Computed values

crystal, space group, case, functional, result
KIrS2, P-3m1, "(11-20) surface, 7.3 Å film", r²SCAN, ionisation energy 3.6 eV
SrCa₅Se₆, C2/m, "(010) slab, film thickness 6.3 Å", HSE, computed band gap 1.9 eV